{"compound": "stannite-type Cu2ZnSiTe4", "method": "hybrid DFT (HSE06)", "volume [Å³ per atom]": 26.9}
{"compound": "zinc-blende GaSb", "space_group": "F-43m", "system": "+1.2% biaxial strain in the (111) plane", "method": "PET-MAD-S 1.6+D3(BJ) (machine-learned potential)", "volume [Å³ per atom]": 28.9}
{"compound": "ZrTi2C", "space_group": "C2/m", "method": "MS-PBEl", "volume [Å³ per atom]": 16.0}
{"compound": "TaCuZn2", "space_group": "P4/mmm", "method": "r2SCAN-L", "volume [Å³ per atom]": 14.3}